Computed values

We ran HSE06 hybrid DFT on the fluorine–boron complex (F(i)–B(C)) in 4H-SiC (4H polytype, charge -1, spin 1/2, on the quasi-cubic site of C, about Cs symmetry, nucleus: Si with 1 F at 1.88 Å, 3 C at 1.88 to 1.94 Å and 1 B at 2.03 Å, 2.03 Å from the atom with the most spin, mean of 2 alike) (remark: this charge is never the stable one; the isotropic part lacks core polarization) and found that its smallest-magnitude principal value of the ²⁹Si hyperfine tensor is -51.2 MHz, its ²⁹Si A-tensor principal component of second-largest magnitude is -51.3 MHz and its silicon-29 hyperfine interaction along the principal axis of strongest coupling is -89.5 MHz.
When the indium–gold complex (InSi–AuSi) in diamond cubic Si (charge 0, spin 1, about C3v symmetry, nucleus: Si with 4 Si at 2.35 to 2.36 Å, 5.93 Å from the atom with the most spin, mean of 6 alike) is calculated with HSE06 hybrid DFT (remark: the ground state is unsure; the isotropic part lacks core polarization), the smallest-magnitude principal value of the ²⁹Si hyperfine tensor is -5.96 MHz, the ²⁹Si A-tensor principal component of second-largest magnitude is -6.18 MHz and the silicon-29 hyperfine interaction along the principal axis of strongest coupling is -12.4 MHz.